Simulation summary

Calculations on a (110) slab of Ti3MoRh2 in P4/mmm, tetragonal (4.4 Å slab) with SevenNet-0 (machine-learned potential) yield a surface energy of 1.52 J/m2.
With hybrid DFT (HSE06), we obtain for K2Rb3AuO2Te in Pmm2, orthorhombic a shear modulus (Hill average) of 10.11 GPa, a Young's modulus (Hill average) of 26.29 GPa, an energy of mixing from K5AuO2Te and Rb5AuO2Te in the P4/mmm structure of 7.817 meV/atom, a Poisson's ratio (Hill average) of 0.300, a longitudinal speed of sound in a polycrystal of 3.011 km/s and a transverse speed of sound in a polycrystal of 1.610 km/s.
With optB88-vdW, we obtain for In substituting for Ge in BaMgAgGe2 in I-4m2 (1 in 18) (remark: doubtful: it includes the strain energy of another functional's geometry) a substitution energy of 0.20 eV.
Calculations on In3Ga3PAs5 in Pm with DFT (r2SCAN) yield a lattice constant a of 5.862 Å, a lattice constant b of 4.133 Å and a lattice constant c of 12.40 Å.
Calculations on the (10-10) surface of Sc2S in P63/mmc (11.9 Å film) with HSEsol yield a calculated band gap of 0.00 eV.
Calculations on a neutral O vacancy (next to 2 Si) in ordered Ge0.5Si0.5O2 in P222_1, orthorhombic (calculated in a cell of 24 atoms) with SCAN+rVV10 yield a calculated widest gap near the Fermi level of 4.491 eV and a calculated gap between filled and empty levels of 4.491 eV.
With mBEEF, we obtain for the (100) surface of MgPd2As in Cmcm (8.3 Å film) a work function of 4.48 eV.
With DFT (LDA), we obtain for neutral interstitial N in ZrAsS in C2/m, monoclinic (30-atom cell, chemical potentials of the pure elements) (remark: doubtful: it includes the strain energy of another functional's geometry) a formation energy of 0.13 eV.
Calculations on La2Zn3AlGe4 in C222, orthorhombic with DFT (LDA) yield a density of states within about 0.4 eV of the Fermi level of 0.413 states/eV per atom.
With r²SCAN+rVV10, we obtain for a (101) slab of Co4PdAl5 in P4/mmm, tetragonal (5.5 Å slab) a calculated band gap of 0.00 eV.
Calculations on ordered CaZn0.5Cd0.5P in P2/m, monoclinic with hybrid DFT (HSE06) yield a formation energy of -0.77 eV/atom.
With HISS, we obtain for an O atom occupying a N lattice site (site 2 of 3) in Ti8Al2C3N3 in P3m1, trigonal (11.1% O substitution) a density of states within about 0.4 eV of the Fermi level of 0.292 states/eV per atom.
Calculations on a neutral Ge vacancy (next to 3 Co, 2 Ge and 6 Pd) in PdCoGe in P-62m, hexagonal (27-atom cell, chemical potentials of the pure elements) with DFT (PBEsol) (remark: not the ground state) yield a formation energy of 1.69 eV.
Calculations on a Cu atom occupying a Fe lattice site in MnFe2Si in Fm-3m, cubic (1 of 16 replaced) with DFT (PBEsol) yield a density of states within about 0.4 eV of the Fermi level of 0.824 states/eV per atom, a spin polarisation near the Fermi level of 71.70 %, a net spin moment of the cell of 23.08 μB and a largest spin moment on one atom of 2.469 μB.
With DFT (r2SCAN), we obtain for a Cr atom occupying a Fe lattice site (site 4 of 4) in Fe13Ge3 in Pm-3m, cubic (7.69% Cr substitution) (remark: doubtful) a density of states within about 0.4 eV of the Fermi level of 0.659 states/eV per atom, a spin polarisation near the Fermi level of -32.04 %, a net spin moment of the cell of 25.38 μB and a largest spin moment on one atom of 2.747 μB.
Calculations on AgAlSTe in Cc, monoclinic with DFT (PBEsol) yield a bulk modulus of 60 GPa.
With TPSS, we obtain for a neutral Y antisite on the Pd site in Y2PdAuAl4 in Amm2, orthorhombic (32-atom cell, chemical potentials of the pure elements) (remark: doubtful: it includes the strain energy of another functional's geometry) a formation energy of 4.03 eV.
With DFT (r2SCAN), we obtain for a Pb atom occupying a Ga lattice site in RhPtGa4 in P4/mmm, tetragonal (1 of 16 replaced) a density of states within about 0.4 eV of the Fermi level of 0.431 states/eV per atom.
With HISS, we obtain for a (100) slab of CdHgZnS3 in P2_1, monoclinic (18.1 Å slab) a calculated smallest direct gap of 2.608 eV.
Calculations on a (110) slab of Ir2PtNiAl4 in P4mm, tetragonal (4.2 Å slab) with DFT (r2SCAN) yield a work function of 5.00 eV.
Calculations on Se substituting for O (6-fold site) in Ba4Ir2O9 in P-3m1 (1 in 18) with DFT (r2SCAN) (remark: doubtful) yield a density of states within about 0.4 eV of the Fermi level of 0.298 states/eV per atom, a spin polarisation near the Fermi level of -33.42 %, a net spin moment of the cell of 3.867 μB and a largest spin moment on one atom of 0.943 μB.
Calculations on a (100) slab of CoNi3Cu2 in Pmn2_1, orthorhombic (7.4 Å slab) with hybrid DFT (HSE06) (remark: doubtful) yield a work function of 4.16 eV.
Calculations on Pb substituting for Ta in TaS2 in R-3m (1 in 8) with HISS yield a density of states within about 0.4 eV of the Fermi level of 0.354 states/eV per atom.
With PBEsol+D3, we obtain for a Hg atom occupying a Zn lattice site in ordered ZnSnAs1.5Sb0.5 in C2, monoclinic (1 of 8 replaced) a calculated gap between filled and empty levels of 0.069 eV.